First-principles data

- monoclinic ZrO₂ (No. 14), point defect As(O), O site type: 3 × Zr at mean 2.09 Å, spin polarization 0 μB at q = +3 and 1 μB at q = +2, metastable minimum used for q = +3: DFT-HSE06 (remark: it has rearranged away from the named sites; one charge is never the lowest (negative U); such values missed their lab check) emission bandwidth at 0 K for electron capture by a center of charge +3 0.43 eV
- zinc-blende GaAs, point defect Rh(Ga), net spin moment: 1 μB for charge +1, 2 μB for charge 0: HISS (remark: the spin is unsure; such values missed their lab check) emission bandwidth at 0 K for electron capture by a center of charge +1 0.12 eV, free-to-bound emission linewidth at 0 K (hole capture in charge state 0) 0.12 eV
- hexagonal La₂O₃ (No. 164), vanadium replacing La, net spin moment: 0 μB for charge +2, 1 μB for charge +1: DFT-HSE06 (remark: such values missed their lab check) emission bandwidth at 0 K for electron capture by a center of charge +2 0.54 eV
- wurtzite GaN (No. 186), (V(Ga)–Cd(Ga)) defect complex, total magnetic moment 0 μB for q = 0 and 1 μB for q = -1, metastable configuration at q = -1: HISS (remark: the same atoms are lower as another defect; a lower electronic state was found; such values missed their lab check) emission bandwidth at 0 K for electron capture by a center of charge 0 0.48 eV, free-to-bound emission linewidth at 0 K (hole capture in charge state -1) 0.48 eV
- 4H-SiC, complex formed by vanadium replacing Si and Sc replacing Si, Si(k) and Si(k) sites, total magnetization 1 μ_B (q = +1) and 0 μ_B (q = 0), metastable structure at q = 0: DD-r²SCAN (remark: such values missed their lab check) emission bandwidth at 0 K for electron capture by a center of charge +1 0.42 eV
- ordered Hf₀.₅Zr₀.₅O₂ (No. 7), (V(O)–Si(Hf)) defect complex, on the O sublattice with 2 Hf and 1 Zr neighbours, average bond length 2.11 Å, total magnetization 1 μB for q = -1 and 0 μB for q = -2: DFT-r2SCAN (remark: it has rearranged away from the named sites; the host also self-traps holes; such values missed their lab check) free-to-bound emission linewidth at 0 K (hole capture in charge state -2) 0.47 eV
- monoclinic HfO₂ (No. 14), (V(O)–Sc(Hf)) defect complex, O site type: 4 × Hf at mean 2.20 Å, spin polarization 1 μB at q = 0 and 0 μB at q = -1, metastable minimum used for q = 0: DFT-HSE06 (remark: such values missed their lab check) emission bandwidth at 0 K for electron capture by a center of charge 0 0.48 eV
- h-BN (No. 194), point defect O(N), net spin moment: 0 μB for charge +1, 1 μB for charge 0: DD-r²SCAN (remark: such values missed their lab check) free-to-bound emission linewidth at 0 K (hole capture in charge state 0) 0.80 eV
- rock-salt MgO, point defect Re(Mg), net spin moment: 1 μB for charge +4, 2 μB for charge +3: HISS (remark: an unsure charge correction; such values missed their lab check) emission bandwidth at 0 K for electron capture by a center of charge +4 0.76 eV
- β-Ga₂O₃, (V(Ga)–S(O)) defect complex, Ga site with 4 O neighbours at a mean 1.84 Å and O site with 3 Ga neighbours at a mean 1.87 Å, magnetic moment 1 μ_B at q = 0 and 0 μ_B at q = -1: DFT-HSE06 (remark: the same atoms are lower as another defect; the host also self-traps holes; such values missed their lab check) free-to-bound emission linewidth at 0 K (hole capture in charge state -1) 0.48 eV
- rhombohedral AlLaO₃ (No. 167), vanadium replacing Al, net spin moment: 1 μB for charge +1, 2 μB for charge 0: DFT-r2SCAN (remark: such values missed their lab check) free-to-bound emission linewidth at 0 K (hole capture in charge state 0) 0.46 eV
- c-Si, (Niᵢ–Sn(Si)) defect complex, net spin moment: 1 μB for charge +1, 0 μB for charge 0: DD-r²SCAN (remark: the pair isn't bound at some charges; such values missed their lab check) emission bandwidth at 0 K for electron capture by a center of charge +1 0.08 eV
- zinc-blende GaP (No. 216), point defect Mo(Ga), net spin moment: 1 μB for charge 0, 0 μB for charge -1: DD-r²SCAN (remark: such values missed their lab check) emission bandwidth at 0 K for electron capture by a center of charge 0 0.12 eV, free-to-bound emission linewidth at 0 K (hole capture in charge state -1) 0.12 eV
- cubic Sc₂O₃ (No. 206), point defect N(O), net spin moment: 1 μB for charge 0, 0 μB for charge -1: DD-r²SCAN (remark: such values missed their lab check) emission bandwidth at 0 K for electron capture by a center of charge 0 0.64 eV, free-to-bound emission linewidth at 0 K (hole capture in charge state -1) 0.62 eV
- β-Si₃N₄ (No. 176), (Hᵢ–Hᵢ) defect complex, total magnetic moment 1 μB for q = -1 and 0 μB for q = -2, metastable configuration at q = -1: DD-r²SCAN (remark: one charge is never the lowest (negative U); the pair isn't bound at some charges; such values missed their lab check) emission bandwidth at 0 K for electron capture by a center of charge -1 0.97 eV, free-to-bound emission linewidth at 0 K (hole capture in charge state -2) 0.56 eV
- sapphire (Al₂O₃), point defect Feᵢ, net spin moment: 2 μB for charge +4, 1 μB for charge +3: DD-r²SCAN (remark: an unsure charge correction; such values missed their lab check) emission bandwidth at 0 K for electron capture by a center of charge +4 0.73 eV
- wurtzite AlN (No. 186), (Hᵢ–Sc(Al)) defect complex, net spin moment: 1 μB for charge 0, 0 μB for charge -1: DFT-r2SCAN (remark: one charge is never the lowest (negative U); such values missed their lab check) emission bandwidth at 0 K for electron capture by a center of charge 0 0.71 eV, free-to-bound emission linewidth at 0 K (hole capture in charge state -1) 0.53 eV
- α-quartz GeO₂, point defect Mg(Ge), net spin moment: 1 μB for charge -1, 0 μB for charge -2: DD-r²SCAN (remark: such values missed their lab check) emission bandwidth at 0 K for electron capture by a center of charge -1 0.59 eV
- C-type Y₂O₃, point defect Ni(Y), Y site type: 6 × O at mean 2.28 Å, spin polarization 1 μB at q = +2 and 0 μB at q = +1, metastable minimum used for q = +2: HISS (remark: the same atoms are lower as another defect; such values missed their lab check) emission bandwidth at 0 K for electron capture by a center of charge +2 0.53 eV
- zinc-blende ZnSe, point defect Cr(Zn), net spin moment: 4 μB for charge 0, 5 μB for charge -1: DFT-r2SCAN (remark: such values missed their lab check) free-to-bound emission linewidth at 0 K (hole capture in charge state -1) 0.13 eV
- zircon-type HfSiO₄, point defect Ni(Hf), net spin moment: 3 μB for charge +1, 2 μB for charge 0: DFT-HSE06 (remark: such values missed their lab check) emission bandwidth at 0 K for electron capture by a center of charge +1 0.55 eV
- sinoite (Si₂N₂O), point defect O(N), total magnetic moment 1 μB for q = 0 and 0 μB for q = -1, metastable configuration at q = -1: DFT-HSE06 (remark: one charge is never the lowest (negative U); such values missed their lab check) free-to-bound emission linewidth at 0 K (hole capture in charge state -1) 0.70 eV
- diamond (C), point defect S(C), net spin moment: 0 μB for charge 0, 1 μB for charge -1: DD-r²SCAN (remark: a lower electronic state was found; such values missed their lab check) free-to-bound emission linewidth at 0 K (hole capture in charge state -1) 0.32 eV
- wurtzite ZnO (P63mc), N on O's site next to a vacancy of Zn, net spin 1 μB at charge 0 and 2 μB at charge -1, in a metastable form at charge 0: DFT-r2SCAN (remark: one charge is never the lowest (negative U); may be a broken-symmetry spin state; such values missed their lab check) emission bandwidth at 0 K for electron capture by a center of charge 0 0.30 eV
- anatase TiO₂, point defect Mn(Ti), net spin moment: 4 μB for charge -1, 5 μB for charge -2: DD-r²SCAN (remark: a lower electronic state was found; the host also self-traps holes; such values missed their lab check) free-to-bound emission linewidth at 0 K (hole capture in charge state -2) 0.61 eV